DFT results

compound; space group; method; result
Li2Nb(PO4)2; Pnnm, no. 58; r2SCAN meta-GGA; "electron density of states mass 3.0 m_e; effective density of conduction states at 300 K 1.3e+20 per cm³; distance to the next conduction band of its spin 0.05 eV; hole mass 15 m_e; hole density of states mass 17 m_e; effective density of valence states at 300 K 1.7e+21 per cm³"
PbTa3(PO4)6; R3, no. 146; r2SCAN meta-GGA; "electron density of states mass 4.6 m_e; effective density of conduction states at 300 K 2.5e+20 per cm³; distance to the next conduction band of its spin 1.86 eV; distance to the conduction bottom of the other spin 1.95 eV; hole mass 12 m_e; hole density of states mass 7.3 m_e"
Cs2RbUS4; P2/m, no. 10; r2SCAN+rVV10; "electron density of states mass 18 m_e; effective density of conduction states at 300 K 2e+21 per cm³; distance to the next conduction band of its spin 0.00 eV; hole density of states mass 26 m_e; effective density of valence states at 300 K 3.3e+21 per cm³; distance to the next valence band of its spin 0.14 eV"
Rb2TlFeCl6; R-3m, no. 166; r2SCAN+U+rVV10; "electron density of states mass 29 m_e; effective density of conduction states at 300 K 3.9e+21 per cm³; distance to the next conduction band of its spin 0.00 eV; hole mass 0.61 m_e; hole density of states mass 1.3 m_e; effective density of valence states at 300 K 3.7e+19 per cm³"
Sr6P2NCl3; C2/m, no. 12; r2SCAN+rVV10; "electron density of states mass 1.3 m_e; effective density of conduction states at 300 K 3.6e+19 per cm³; distance to the next conduction band 0.40 eV; hole mass 3.8 m_e; hole density of states mass 6.9 m_e; effective density of valence states at 300 K 4.5e+20 per cm³"
MnP2O7; P6_3/m, no. 176; r2SCAN+U; "electron density of states mass 9.6 m_e; effective density of conduction states at 300 K 7.4e+20 per cm³; distance to the next conduction band of its spin 0.00 eV; distance to the conduction bottom of the other spin 0.82 eV; hole mass 4.8 m_e; hole density of states mass 6.2 m_e"
LiLaTh2N4; Cmcm; r2SCAN meta-GGA; "electron density of states mass 0.83 m_e; effective density of conduction states at 300 K 1.9e+19 per cm³; distance to the next conduction band 0.28 eV; hole mass 0.95 m_e; hole density of states mass 1.9 m_e; effective density of valence states at 300 K 6.6e+19 per cm³"
Sc2AlMoO6; R3, no. 146; r2SCAN+U; "electron density of states mass 6.0 m_e; effective density of conduction states at 300 K 3.7e+20 per cm³; distance to the next conduction band of its spin 0.16 eV; hole mass 6.5 m_e; hole density of states mass 7.8 m_e; effective density of valence states at 300 K 5.4e+20 per cm³"
KCO2N3; P2_1/c, no. 14; r2SCAN meta-GGA; "electron density of states mass 7.2 m_e; effective density of conduction states at 300 K 4.8e+20 per cm³; distance to the next conduction band 0.00 eV; hole mass 8.5 m_e; hole density of states mass 8.2 m_e; effective density of valence states at 300 K 5.9e+20 per cm³"
Na2Co(H2P2O7)2·4H2O; P2_1/m, no. 11; r2SCAN+U+rVV10; "electron density of states mass 21 m_e; effective density of conduction states at 300 K 2.5e+21 per cm³; distance to the next conduction band of its spin 0.82 eV; hole density of states mass 25 m_e; effective density of valence states at 300 K 3.2e+21 per cm³; distance to the next valence band of its spin 0.03 eV"
In4Te3; Pnnm, no. 58; r2SCAN+rVV10; "electron density of states mass 0.23 m_e; effective density of conduction states at 300 K 2.9e+18 per cm³; distance to the next conduction band 0.14 eV; hole mass 0.21 m_e; hole density of states mass 0.37 m_e; effective density of valence states at 300 K 5.7e+18 per cm³"
K3Ta2MoO9; C2/m, no. 12; r2SCAN+U; "electron density of states mass 1.4 m_e; effective density of conduction states at 300 K 4.4e+19 per cm³; distance to the next conduction band of its spin 0.04 eV; hole mass 1.6 m_e; hole density of states mass 4.2 m_e; effective density of valence states at 300 K 2.1e+20 per cm³"
K2AgZnCl5; Cmc2_1, no. 36; r2SCAN+rVV10; "electron density of states mass 0.48 m_e; effective density of conduction states at 300 K 8.4e+18 per cm³; distance to the next conduction band 0.57 eV; hole mass 4.2 m_e; hole density of states mass 6.6 m_e; effective density of valence states at 300 K 4.2e+20 per cm³"
Cs2KBr3; P-3m1; r2SCAN+rVV10; "electron density of states mass 0.38 m_e; effective density of conduction states at 300 K 5.9e+18 per cm³; distance to the next conduction band 1.22 eV; hole mass 5.2 m_e; hole density of states mass 7.2 m_e; effective density of valence states at 300 K 4.8e+20 per cm³"
Tl2DyHoSe4; P2/m; r2SCAN+rVV10; "electron density of states mass 2.8 m_e; effective density of conduction states at 300 K 1.2e+20 per cm³; distance to the next conduction band 0.00 eV; hole mass 0.28 m_e; hole density of states mass 0.31 m_e; effective density of valence states at 300 K 4.3e+18 per cm³"
Fr5CuO2Se; P4/mmm; r2SCAN+rVV10; "electron density of states mass 0.44 m_e; effective density of conduction states at 300 K 7.4e+18 per cm³; distance to the next conduction band 1.36 eV; hole mass 2.5 m_e; hole density of states mass 11 m_e; effective density of valence states at 300 K 8.6e+20 per cm³"